Computed values

Q: What does PBE give for orthorhombic Co$_{2}$MoCl$_{7}$ in Cmcm?
A: The theoretical min. direct gap is 0.62 eV.

Q: What does r²SCANh give for PrCuSe2 in P21/c (remark: 4f levels left out)?
A: The theoretical min. direct gap is 1.66 eV.

Task: estimate the HSE06 result for CaGe2Cl4 in P-3m1.
Answer: theoretical min. direct gap 1.19 eV

Task: estimate the HSE06 result for CsRb2Bi in Fm-3m.
Answer: theoretical min. direct gap 1.04 eV

Task: estimate the HSE06 result for tetragonal Mg$_{5}$BeSb$_{2}$N$_{2}$ in P4/mmm.
Answer: theoretical min. direct gap 0.67 eV

Q: What does r²SCAN+rVV10 give for KLaSn2O6 in I-42m?
A: The theoretical min. direct gap is 2.54 eV.

Task: estimate the HSE06 result for IrTe2I in Pca21.
Answer: theoretical min. direct gap 1.47 eV

Task: estimate the HSE06+D3 result for monoclinic BrClO$_{4}$ in P2$_{1}$.
Answer: theoretical min. direct gap 3.95 eV, volumetric mass density 2.76 g/cm3 and energy above the convex hull of competing phases 288 meV atom⁻¹

Q: What does r2SCAN give for cubic copper(II) hexafluorozirconate?
A: The theoretical min. direct gap is 1.02 eV.

Q: What does HSE06 give for tetragonal Cu$_{3}$TaS$_{4}$ (copper tantalum sulfide) in I$\bar{4}$2m?
A: The theoretical min. direct gap is 1.76 eV.

Task: estimate the HSE06 result for cubic CsAlO$_{2}$ (cesium aluminate) in Fd$\bar{3}$m.
Answer: theoretical min. direct gap 6.15 eV, volumetric mass density 4.75 g/cm3 and energy above the convex hull of competing phases -164 meV atom⁻¹

Task: estimate the HSE06 result for LiNdTiO4 in P4/nmm (remark: 4f levels left out).
Answer: theoretical min. direct gap 4.18 eV